crystal & space group & system & functional & calculated minimum direct energy gap [eV] \\
\hline
BaAg2SiSe2Te2 & Fmm2 & (110) surface plane, 7.3 Å film & HSE06 & 2.492 \\
Sr2PtH6 & Cmce & (110) surface plane, 10.3 Å film & HSE06 & 2.869 \\